clean W(110), reaction Zr(NMe2)4 → C8H23N4Zr* + H* (by C-H scission; Zr(NMe2)4 = tetrakis(dimethylamido)zirconium) at a full inhibitor layer of acetic acid (bound by AcOH → C2H3O2* + ½ H2; 7.4 per nm²), less one molecule per cell,, simulation cell cross-section 1.48 nm²
functional: r2SCAN+rVV10
remark: an unconfirmed saddle
Bader charge of the reacting C atom at the transition state: 0.56 e
Bader charge of the reacting H atom at the transition state: -0.31 e

clean Cu(111), reaction [C4H8S]H* + RuO4 → [C4H8S]ORuO2(OH)* at a full inhibitor layer of butanethiol (bound by BuSH → C4H9S* + ½ H2; 6.1 per nm²), simulation cell cross-section 1.48 nm²
functional: r2SCAN+rVV10
remark: an unconfirmed saddle
Bader charge of the reacting C atom at the transition state: -0.08 e
Bader charge of the reacting H atom at the transition state: 0.45 e